Computed values

Task: estimate the rev-vdW-DF2 result for the reaction CH3CH(CH3)OH* → CH3C(CH3)OH* + H* on Ni(111).
Answer: breaking C-H bond distance at the TS 1.73 Å, ν‡ (magnitude of the imaginary frequency, fixed slab) 729 cm⁻¹, Bader charge on the adsorbate in the transition state (net) 0.01 e and ΔZPE‡ (forward) -0.20 eV

Q: What does DFT-r2SCAN give for monoclinic P21/c HfO2 with 6.25% cation-site Ca doping and 3.12% of O sites vacant for charge compensation (no applied stress, one SQS realization with cell contents Hf30Ca2O62) (remark: not checked against measurements)?
A: The shortest pseudocubic lattice parameter is 5.139 Å, the intermediate-length cell edge in the pseudocubic setting is 5.181 Å and the longest pseudocubic lattice parameter is 5.317 Å.

Task: estimate the r2SCAN+rVV10 result for Hf single atom on pristine GaSe monolayer, free-standing (remark: this method missed its lab check; the highest hop lies on one face, not in the crossing).
Answer: energy at the penetration transition state, referenced to the free atom -0.98 eV and transition-state energy for passing through the sheet, relative to bulk Hf 5.70 eV

Task: estimate the DFT-r2SCAN result for an O atom (bonded to 2 In and 1 Ga; 3.60 Å from the defect) at interstitial H (charge -1; as a hydroxyl; nearest metals Ga at 2.3 Å, In at 2.6 Å, In at 2.7 Å, Ga at 2.7 Å and In at 2.9 Å) in amorphous mixed oxide of indium, gallium and zinc in the atomic proportions 2:2:1 (remark: not checked against measurements; a learned potential made the glass; the structure isn't a minimum in HSE06; metals trap two of the electrons, and in HSE06 such forms are almost never as stable as charge +1; without the cell's charged background, about 0.2 eV higher per unit of positive charge; with the core hole its sign may differ).
Answer: O 1s binding energy shift without final-state effects, relative to the O average in the defect-free film 0.04 eV and initial-state O 1s core-level binding energy shift relative to the same atom in the defect-free structure -0.02 eV

Task: estimate the r2SCAN+rVV10 result for an anatase TiO2 supercell of 8 formula units with 1 Be and 2 Ta substituting for Ti (most favorable arrangement found, P1 symmetry, no external stress, a ≤ b in the ideal anatase frame) (remark: not checked against measurements; includes local shifts around the defects).
Answer: mean polar off-centring of titanium along the a axis 0.014 Å, mean Ti polar displacement along the b axis 0.028 Å and average polar displacement of Ti along c 0.015 Å

Task: estimate the transition-state theory on optB88-vdW//r2SCAN+rVV10 (no better than guessing on published processes) result for the initial uptake of MoCl5 after the inhibitor (dimethylamino)trimethylsilane (100 Pa; a full layer wherever it stays) on bare Mo(110) versus amorphous Si3N4 with 4.3 NH2 and 4.3 NH per nm² (precursor at 10 Pa) (remark: r2SCAN+rVV10 missed its lab check on sticking probabilities; first steps on ideal surfaces, not a film's selectivity; one patch of a glass that a learned potential made; the slab has a lower form; this approach missed its lab check on selectivity; uptake on Mo(110) may be too high; uptake on Si3N4 may be too high).
Answer: log10 of the Mo(110)/Si3N4 uptake rate ratio at 250 °C 0.0, log10 of the Mo(110)/Si3N4 uptake rate ratio at 400 °C 0.0 and log10 of the Mo(110)/Si3N4 uptake rate ratio at 550 °C 0.4

Task: estimate the HSE06 on r2SCAN geometries result for a Zn atom (bonded to 4 O; 3.08 Å from the defect) at interstitial H (charge -1; as H on metal; nearest metals Zn at 1.8 Å, In at 1.9 Å, Zn at 3.0 Å, Zn at 3.1 Å and In at 3.2 Å) in amorphous mixed oxide of indium, gallium and zinc in the atomic proportions 4:2:3 (remark: such values missed their lab check; a learned potential made the glass; usually not the lowest form at this charge).
Answer: ⁶⁷Zn quadrupole coupling constant (C_Q) -13.9 MHz

Task: estimate the ωB97M-V/C-PCM//B3LYP-D4 result for the Si(NH2)F2-N(SiH3)2 + H2O reaction in aqueous solution (Si–N cleavage, silicon nitride cluster model) (associative pathway in pure water, 3 extra explicit H2O) (remark: this method missed its lab check; probably overstates the barrier, as another protonated group would leave first; ωB97M-V's Si-N barriers are far below those from measured etch rates).
Answer: activation free energy at 25 °C (largest rise from the reactants or any earlier minimum) 51.7 kJ mol⁻¹ and base-10 logarithm of the per-bond Eyring rate (s⁻¹) in neat water at 25 °C 3.7

Q: What does r2SCAN on HSE06 geometries give for In_i in InP (charge +2, spin 1/2, about Td symmetry, nucleus: In with 4 P at 2.62 Å and 6 In at 3.14 Å, part of the defect and with the most spin)?
A: The N↑ − N↓ in the atom's Voronoi cell is 0.223 electrons.

Task: estimate the DFT-HSE06 result for Sn_Mg in MgO (zero net charge).
Answer: Sn self-force constant (same in all directions) 13.6 eV/Å²

Q: What does rev-vdW-DF2//r2SCAN+rVV10 give for the reaction O-H* + O-TiCl3* → (O)2TiCl2* + HCl (later ligand exchange; following O-H* + TiCl4 → O-TiCl3* + HCl; the grafted Ti is bonded to one O and one OH of the surface) on hydroxylated anatase TiO2(001) with 4.7 terminal OH/nm² (in-plane supercell area 1.28 nm²) (remark: not checked against measurements)?
A: The E_rxn to fully separated products is 0.25 eV, the reaction energy to the adsorbed products, before desorption is 0.04 eV and the desorption energy of the gaseous product is 0.21 eV.

Task: estimate the transition-state theory on rev-vdW-DF2//r2SCAN+rVV10 result for (1-ethyl-1,4-cyclohexadiene)(ethylbenzene)ruthenium adsorbed on amorphous Si3N4 with 4.3 NH2 and 4.3 NH per nm² (1.16 nm² cell) (remark: not checked against measurements; crowded by its periodic images; one patch of a glass that a learned potential made; the slab has a lower form).
Answer: Arrhenius activation energy of molecular desorption at 250 °C 0.77 eV, base-10 logarithm of the rate constant for desorption of the intact molecule in s⁻¹ at 150 °C 8.9, base-10 logarithm of the rate constant for desorption of the intact molecule in s⁻¹ at 250 °C 10.7, base-10 logarithm of the rate constant for desorption of the intact molecule in s⁻¹ at 350 °C 11.9 and base-10 logarithm of the rate constant for desorption of the intact molecule in s⁻¹ at 450 °C 12.7

Task: estimate the CCSD(T)//PBE0-D3(BJ) result for the gas-phase reaction AlH2(dmap) → AlH(CH3N(CH3)CH2CH(CH2)O) + H2 (dmap: 1-dimethylamino-2-propoxide) (remark: not checked against measurements).
Answer: enthalpy change for the reaction at 298 K 132.6 kJ mol⁻¹

Q: What does transition-state theory on r2SCAN+rVV10 give for tris(acetylacetonato)ruthenium adsorbed on a full inhibitor layer of (dimethylamino)trimethylsilane (bound by SiMe3(NMe2) + H* → SiC3H9* + C2H7N; 2.8 per nm²), less one molecule per cell, on amorphous SiO2 surface with an OH density of 4.1 nm⁻² (lateral cell area 1.45 nm², under 10 Pa of gas) (remark: not checked against measurements; crowded by its periodic images; one patch of a glass that a learned potential made; the slab has a lower form; with estimated vibrations)?
A: The log10 of the equilibrium site occupancy (fraction of sites) by the intact molecule at 250 °C, neglecting reactions is -8.2.

Task: estimate the r2SCAN ΔSCF on r2SCAN+rVV10 geometries result for a C atom (bonded to H and 2 C; one of 3 alike) of intact adsorbed pyridine on amorphous Al2O3 with 7.2 F per nm² (coverage 0.90 per nm²) (remark: not checked against measurements; one small patch, and a learned potential made the glass; the surface is metastable, as it has a lower form).
Answer: core-level C 1s binding-energy shift (relative to C bonded to H and 2 C in gaseous pyridine, 1.39 and 1.39 Å from its heavy neighbours) 1.34 eV, initial-state part of the C 1s shift (relative to C bonded to H and 2 C in gaseous pyridine, 1.39 and 1.39 Å from its heavy neighbours) 2.08 eV and final-state (screening) part of the C 1s shift (relative to C bonded to H and 2 C in gaseous pyridine, 1.39 and 1.39 Å from its heavy neighbours) -0.74 eV

Q: What does optB88-vdW//rev-vdW-DF2 give for Si2H6(ads) → 2 SiH3(ads) on Rh(111) with 4.0 preadsorbed Cl atoms per nm² (slab cell with a surface area of 1.01 nm²) (remark: the same calculation in rev-vdW-DF2 missed its lab check on clean surfaces' barriers; an adsorbed state may be short-lived; the path may rise further; only an estimate, as no saddle converged; further bonds break past the saddle)?
A: The reverse barrier referenced to the products adsorbed separately is 2.89 eV.

Task: estimate the DFT-r2SCAN result for an O atom (bonded to 2 In and 1 Ga; 3.87 Å from the defect) at an O vacancy holding one H (charge -1; as H on metal; the missing O was bonded to 2 In and 2 Ga; nearest metals Ga at 1.9 Å, Ga at 2.4 Å, In at 2.5 Å, In at 2.6 Å and In at 2.7 Å) in amorphous oxide of In and Ga in the atomic ratio 1:2 (remark: such values missed their lab check; a learned potential made the glass; metals trap two of the electrons, and in HSE06 such forms are almost never as stable as charge +1).
Answer: nuclear quadrupole coupling constant C_Q of ¹⁷O 5.79 MHz and electric field gradient asymmetry parameter 0.55

Task: estimate the DFT-PBEsol result for a single Cu adatom on a bilayer of Co adopting the in-plane lattice of Cu(111) (remark: the added element's arrangement is assumed).
Answer: shortest interatomic distance to Co at the equilibrium adsorption site (lowest in energy) 2.36 Å, perpendicular height over the clean surface's highest atom, in the most favorable site 1.82 Å, net Bader charge at the lowest-energy adsorption site 0.00 e, adatom spin moment magnitude (Hirshfeld) at the preferred adsorption site 0.09 μ_B and energy cost of moving from the fcc to the hcp hollow -0.044 eV

Q: What does ωB97M-V//ωB97X-D3(BJ) give for the gas-phase dissociation SnMe2(NH2) → SnMe2 + NH2 (remark: not checked against measurements)?
A: The D_0 is 2.10 eV.

Q: What does r2SCAN+rVV10 give for the reaction Sr* + 2 F* + Zn(C2H5)2(g) → Sr vacancy + SrF(C2H5)(g) + ZnF(C2H5)(g) at a top Sr atom (originally bonded to 7 F) on (111)-oriented SrF2 surface (1.29 nm² slab cell) (remark: this method missed its lab check on which materials etch)?
A: The energy change of the overall reaction per etched atom is 8.38 eV.

Q: What does DFT-HSE06 give for interstitial H in a Mo(110)/m-HfO2(010)/Mo(110) stack (in HfO2 (monoclinic), d = 10.2 Å from the outer electrode plane at interface 1, 9.4x10^13 cm^-2) (remark: one site in one model; only one void was searched; not checked against measurements)?
A: The E_form (E_F = electrode Fermi level, μ referenced to molecular H2) is 1.30 eV.

Task: estimate the PBEsol ΔSCF on r2SCAN+rVV10 geometries result for a surface Ta atom (bonded to 5 N, and to P of the adsorbate; 0.6 Å below the adsorbate-free surface's top heavy atom) beside intact adsorbed PH3 on uncovered, distorted (100) face of TaN in its cubic phase (at a coverage of 0.65/nm²) (remark: its lab check passed, but had no case like this; the thin slab distorts; the surface is metastable, as it has a lower form; the slab is probably too thin, so it may be 0.4 eV off).
Answer: Ta 4f7/2 chemical shift referenced to the substrate's own Ta 4f7/2 line -0.25 eV

Task: estimate the HSE06 ΔSCF on r2SCAN+rVV10 geometries result for a surface O atom (bonded to 2 Hf, and to Hf of the adsorbate; 0.7 Å below the adsorbate-free surface's top heavy atom) beside the adsorbed product of the step O-H* + O-Hf(NMe2)3* → (O)2Hf(NMe2)2* + HNMe2 (earlier: Hf(NMe2)4 binds at O-H and loses NMe2 as HNMe2) on hydroxylated monoclinic HfO2(-111), with 2.3 terminal OH and 2.3 bridging OH per nm² (coverage 0.76 per nm²) (remark: its lab check passed, but had no case like this; the product may have lower forms).
Answer: O 1s XPS peak position on a binding-energy scale zeroed at the adsorbate-free surface's vacuum level and calibrated with one measured line 534.79 eV and O 1s chemical shift referenced to the substrate's own O 1s line -0.40 eV

Q: What does rev-vdW-DF2//r2SCAN+rVV10 give for the ligand transfer Cl* + H(Me2amd) → Me2amd* + HCl (Me2amd = N,N'-dimethylacetamidinate), which hands Me2amd to a top Cu atom (originally bonded to 3 Cl) on CuCl(110) (1.60 nm² cell) (remark: r2SCAN+rVV10 missed its lab check on barriers; a higher saddle may lie on the way; the whole slab distorted, so it may not be the real surface)?
A: The barrier height measured from the adsorbed state is 1.37 eV, the saddle-point energy relative to the separated reactants is 0.08 eV and the barrier for the reverse step, starting from an intermediate is 0.46 eV.